Computed values

Ni2Ta4S7O5 (Amm2) by r²SCAN => crystal density 5.682 g/cm^3, ⟨dNN⟩ 2.011 Å, cell parameter a 9.886 Å, unit cell dimension b 7.897 Å, length of lattice vector c 8.577 Å, average distance between O and its 3 nearest neighbours 2.163 Å
orthorhombic CaCdF4 (Pmmn, orthorhombic), periodic 2/2 multilayer by r²SCAN => crystal density 4.779 g/cm^3, ⟨dNN⟩ 2.340 Å, cell parameter a 3.825 Å, unit cell dimension b 5.415 Å, length of lattice vector c 7.665 Å, average distance between Ca and its 8 nearest neighbours 2.349 Å
tetragonal AuAl4Si (P4/mmm, tetragonal) by r²SCAN => crystal density 5.144 g/cm^3, ⟨dNN⟩ 2.596 Å, cell parameter a 4.401 Å, length of lattice vector c 5.550 Å, average Au-site bond length (8 nearest neighbors) 2.609 Å
tetragonal MoIr2Cu (P4/mmm, tetragonal) by r²SCAN => crystal density 16.25 g/cm^3, ⟨dNN⟩ 2.651 Å, cell parameter a 2.776 Å, length of lattice vector c 7.214 Å, average Mo-site bond length (12 nearest neighbors) 2.722 Å
tetragonal Mo3PtGeSi3 (P4mm, tetragonal) by r²SCAN => crystal density 9.361 g/cm^3, ⟨dNN⟩ 2.612 Å, cell parameter a 3.098 Å, length of lattice vector c 11.83 Å, average Mo-site bond length (14 nearest neighbors) 2.812 Å
Ca2ScC3 (Immm) by r²SCAN => crystal density 2.652 g/cm^3, ⟨dNN⟩ 2.049 Å, cell parameter a 4.357 Å, unit cell dimension b 4.719 Å, length of lattice vector c 9.815 Å, average C-site bond length (6 nearest neighbors) 2.414 Å
Ba2LaRuO6 (P-1), at 16 GPa by HSE (remark: not the ground state) => crystal density 7.205 g/cm^3, ⟨dNN⟩ 2.093 Å, shortest O nearest-neighbour distance 1.903 Å, volume strain εV -9.319 %
tetragonal Nb5Ni (P4/mmm, tetragonal) by r²SCAN => crystal density 8.635 g/cm^3, ⟨dNN⟩ 2.775 Å, cell parameter a 3.281 Å, length of lattice vector c 9.344 Å, average Ni-site bond length (14 nearest neighbors) 2.924 Å
hexagonal ordered Ti3In0.5Ga0.5 (P-6m2, hexagonal) by r²SCAN => crystal density 5.726 g/cm^3, ⟨dNN⟩ 2.865 Å, cell parameter a 5.796 Å, length of lattice vector c 4.702 Å, average Ga-site bond length (12 nearest neighbors) 2.881 Å
rhombohedral Mg3HgIr2Cu6 (R3m, rhombohedral) by r²SCAN => crystal density 9.832 g/cm^3, ⟨dNN⟩ 2.582 Å, cell parameter a 4.843 Å, length of lattice vector c 25.92 Å, average distance between Mg and its 16 nearest neighbours 2.959 Å, average distance between Hg and its 16 nearest neighbours 2.970 Å
tetragonal Y3FeNi2 (P4/mmm, tetragonal) by r²SCAN => crystal density 6.462 g/cm^3, ⟨dNN⟩ 2.885 Å, cell parameter a 3.361 Å, length of lattice vector c 10.01 Å, average Fe-site bond length (8 nearest neighbors) 2.878 Å
Cu2CdSnTeS3 (Cm) by r²SCAN => crystal density 5.199 g/cm^3, ⟨dNN⟩ 2.395 Å, cell parameter a 8.129 Å, unit cell dimension b 8.112 Å, length of lattice vector c 6.899 Å, β (conventional cell) 125.2 deg
trigonal La3As2Sb (P-3m1, trigonal) by r²SCAN => crystal density 6.037 g/cm^3, ⟨dNN⟩ 3.138 Å, cell parameter a 4.461 Å, length of lattice vector c 10.99 Å, average Sb-site bond length (6 nearest neighbors) 3.245 Å
rhombohedral K3RbBeAs2 (R3m, rhombohedral) by r²SCAN => crystal density 2.424 g/cm^3, ⟨dNN⟩ 2.819 Å, cell parameter a 5.768 Å, length of lattice vector c 25.79 Å, average As-site bond length (first coordination sphere) 2.072 Å
cubic Cs2SiCl6 (Fm-3m, cubic) by r²SCAN => crystal density 3.118 g/cm^3, ⟨dNN⟩ 2.545 Å, cell parameter a 10.26 Å, average Si-site bond length (6 nearest neighbors) 2.231 Å
Hf2MoTiN2 (Amm2) by r²SCAN => crystal density 10.67 g/cm^3, ⟨dNN⟩ 2.096 Å, cell parameter a 3.160 Å, unit cell dimension b 7.482 Å, length of lattice vector c 6.962 Å, average Mo-site bond length (3 nearest neighbors) 2.142 Å
tetragonal Ta4Nb4Ni3Pd (I4mm, tetragonal) by GGA-PBEsol => crystal density 12.27 g/cm^3, ⟨dNN⟩ 2.666 Å, cell parameter a 4.547 Å, length of lattice vector c 18.05 Å, average distance between Pd and its 14 nearest neighbours 2.847 Å, average distance between Ni and its 14 nearest neighbours 2.834 Å
orthorhombic BaSn2 (Pnma, orthorhombic) by r²SCAN => crystal density 5.563 g/cm^3, ⟨dNN⟩ 3.168 Å, cell parameter a 9.791 Å, unit cell dimension b 7.320 Å, length of lattice vector c 12.49 Å, average Sn-site bond length (3 nearest neighbors) 2.948 Å
cubic SrCaSc4O8 (F-43m, cubic), (110) biaxial strain, ε = +1.5% by HSE => crystal density 3.708 g/cm^3, ⟨dNN⟩ 2.156 Å, shortest Sr nearest-neighbour distance 2.313 Å, longest Sr–X distance (X = first-shell neighbor) 2.324 Å, out-of-plane strain normal to (110) -1.275 %
cubic Ba2ZrTiO6 (Fm-3m, cubic) by HSE => crystal density 6.227 g/cm^3, ⟨dNN⟩ 2.174 Å, cell parameter a 5.771 Å, length of lattice vector c 14.14 Å, average Ba-site bond length (12 nearest neighbors) 2.886 Å
rhombohedral PbMoF6 (R-3, rhombohedral) by GGA-PBEsol => crystal density 4.579 g/cm^3, ⟨dNN⟩ 2.017 Å, cell parameter a 5.852 Å, length of lattice vector c 15.30 Å, average Mo-site bond length (6 nearest neighbors) 1.955 Å
MgS (R3m) by r²SCAN => crystal density 2.073 g/cm^3, ⟨dNN⟩ 2.447 Å, cell parameter a 4.012 Å, length of lattice vector c 29.15 Å, average S-site bond length (4 nearest neighbors) 2.448 Å; vs measured: MgS (Fm-3m): density 2.68 g/cm³ (pycnometry)
tetragonal ordered Rb1.5K0.5Po (P-4m2, tetragonal) by r²SCAN => crystal density 3.662 g/cm^3, ⟨dNN⟩ 3.736 Å, cell parameter a 6.116 Å, length of lattice vector c 8.648 Å, average distance between K and its 4 nearest neighbours 3.717 Å, average distance between Rb and its 4 nearest neighbours 3.755 Å
MoIrPt (I4mm) by r²SCAN => crystal density 17.91 g/cm^3, ⟨dNN⟩ 2.690 Å, cell parameter a 2.762 Å, length of lattice vector c 11.75 Å, average Ir-site bond length (12 nearest neighbors) 2.761 Å